Q: What does HSE06 give for the (010) surface of BaWN3 (space group C2/m) (7.7 Å film)?
A: The ionization energy is 3.29 eV.

Task: estimate the HSE06+D3 result for a sheet of hafnium(IV) sulfide (space group R-3m, #166) (2 monolayers).
Answer: cleavage energy 0.25 J/m2

Task: estimate the r2SCAN result for a neutral aluminum monovacancy (V_Al) (site 1 of 5) in Al7ZnBa2 (space group P-4m2, #115) (40-atom cell, chemical potentials of the pure elements).
Answer: formation energy 1.52 eV

Task: estimate the MACE-MPA-0 (machine-learned potential) result for a neutral silicon monovacancy (V_Si) in Al3FeTi3Si2 (space group P31m, #157) (27-atom cell, chemical potentials of the pure elements).
Answer: formation energy 2.22 eV

Q: What does PBEsol give for a neutral manganese monovacancy (V_Mn) in MnScLi2Se4 (space group P2/m, #10) (calculated in a cell of 32 atoms)?
A: The density of states within about 0.4 eV of the Fermi level is 0.190 states/eV per atom, the spin polarisation near the Fermi level is 35.78 %, the net spin moment of the cell is 9.07 μB and the largest spin moment on one atom is 3.126 μB.

Task: estimate the HSE06 result for a neutral cobalt monovacancy (V_Co) in CoGeTe (space group Pbca, #61) (calculated in a cell of 24 atoms) (remark: doubtful).
Answer: net spin moment of the cell 0.000 μB and largest spin moment on one atom 0.043 μB

Q: What does Stillinger-Weber (force field) give for ordered Cd0.6Zn0.4Se0.2Te0.1S0.7 (space group Pm, #6)?
A: The shear modulus (Hill average) is 34.67 GPa, the Young's modulus (Hill average) is 89.33 GPa, the highest zone-centre vibration of the computed cell is 439.9 cm⁻¹, the energy of mixing from Cd3Zn2SeTe4 and Cd3Zn2SeS4 in the R3m structure is 27.52 meV/atom, the Poisson's ratio (Hill average) is 0.288 and the longitudinal speed of sound in a polycrystal is 4.826 km/s.

Task: estimate the r2SCAN result for a scandium-on-titanium substitution (Sc_Ti) in Ir6Ti2B (space group Fm-3m, #225) (sublattice concentration 1/8).
Answer: substitution energy -0.61 eV

Task: estimate the rVV10 result for a sheet of silicon monotelluride (space group R-3m, #166) (layer number N = 1).
Answer: cleavage energy 0.39 J/m2

Q: What does LDA give for a (110) film of Fe2Ge (about 11 Å thick, with Mn for the outermost Fe)?
A: The work function is 4.77 eV.

Q: What does rev-vdW-DF2 give for the (100) surface of SrRuPF (space group P4/nmm) (10.0 Å film)?
A: The density of states within about 0.2 eV of the Fermi level is 0.292 states/eV per atom.

Q: What does SevenNet-l3i5 (machine-learned potential) give for a neutral gold-on-silicon antisite defect (Au_Si) in CuAuSi2 (space group P2/m, #10) (32-atom cell, chemical potentials of the pure elements)?
A: The formation energy is 0.11 eV.

Q: What does vdW-DF give for AlIrSc2 (space group Fm-3m, #225)?
A: The density of states within about 0.4 eV of the Fermi level is 0.435 states/eV per atom.

Task: estimate the HSE06 result for the ordered AlP0.2As0.2Sb0.6 (010) surface (space group Imm2, #44) (8.4 Å thick layer).
Answer: calculated band gap 1.21 eV

Task: estimate the r2SCAN result for the (100) surface of TiPt5 (space group Cmmm) (7.7 Å film).
Answer: work function 5.15 eV

Task: estimate the HSE06 result for the AuLiS2 (010) surface (space group C2/m, #12) (12.4 Å thick layer) (remark: doubtful: two programs disagree under PBEsol).
Answer: distance between the film's outermost nuclei 11.15 Å

Q: What does PBEsol give for a neutral Te vacancy (8-fold site) in Ni6AlTe2 (space group Cm) (36-atom cell, from the pure elements)?
A: The formation energy is 2.44 eV.

Q: What does r2SCAN give for Ga substituting for W in NiWO4 (space group P2/c) (1 in 4) (remark: not the ground state)?
A: The substitution energy is 5.91 eV.

Task: estimate the PET-MAD-S 1.6+D3(BJ) (machine-learned potential) result for ordered Al0.8In0.2As0.4Sb0.6 (space group Cm, #8).
Answer: volume 27.4 Å³/atom

Q: What does HSE06 give for La substituting for Ti in Ti3Sn (space group Pm-3m) (1 in 24)?
A: The density of states within about 0.4 eV of the Fermi level is 0.877 states/eV per atom.

Q: What does r2SCAN give for Ni4Cu2Ag2In3Sn (space group Imm2)?
A: The volume is 17.3 Å³/atom.

Q: What does r2SCAN give for Nb2TaHf3C6 (space group C2/m, #12)?
A: The formation energy is -0.95 eV/atom.

Task: estimate the r²SCAN+rVV10 result for a phosphorus-on-germanium substitution (P_Ge) in GeAs2Te4 (space group R-3m, #166) (sublattice concentration 1/4) (remark: doubtful).
Answer: lattice constant c 40.31 Å

Q: What does HSE06 give for a (11-20) film of IrLa2Ca (thickness ≈ 8 Å, indices referred to the ordered cell, Sr substituted for the outermost Ca)?
A: The calculated band gap is 0.00 eV.